Simulation summary

## TiSn2PtS8 (P2/m, no. 10), neutral S vacancy (V_S) (next to 1 Pt and 2 Sn), 24-atom cell, from the pure elements
HSE06+D3(BJ) results
remark: doubtful: it includes the strain energy of another functional's geometry
energy of formation: 1.98 eV